Simulation summary

crystal & symmetry & functional & result \\
\hline
EuYF$_5$ & C2/c & DFT (r2SCAN) & europium 5d occupation number per atom 0.6; occupied Eu 5d band centre relative to the VBM -8.37 eV; europium 4f occupation number per atom 7.0; occupied Eu 4f band centre relative to the VBM -0.09 eV; yttrium 4d occupation number per atom 0.9; occupied Y 4d band centre relative to the VBM -8.69 eV \\
Ti$_2$CoNi & P4/mmm & DFT (r2SCAN) & titanium 3d occupation number per atom 2.9; centre of gravity of the occupied Ti 3d states with respect to the Fermi energy -2.35 eV; cobalt 3d occupation number per atom 7.8; centre of gravity of the occupied Co 3d states with respect to the Fermi energy -2.73 eV; nickel 3d occupation number per atom 8.8; centre of gravity of the occupied Ni 3d states with respect to the Fermi energy -2.59 eV \\
Zr$_2$Ti$_3$Bi$_2$ & C2/m & DFT (r2SCAN) & bismuth 6p occupation number per atom 3.8; centre of gravity of the occupied Bi 6p states with respect to the Fermi energy -3.52 eV \\
La$_5$Sn$_2$Ge & Pbam & DFT (r2SCAN) & tin 5p occupation number per atom 3.1; centre of gravity of the occupied Sn 5p states with respect to the Fermi energy -1.47 eV; germanium 4s occupation number per atom 1.3; centre of gravity of the occupied Ge 4s states with respect to the Fermi energy -7.87 eV; germanium 4p occupation number per atom 2.9; centre of gravity of the occupied Ge 4p states with respect to the Fermi energy -1.70 eV \\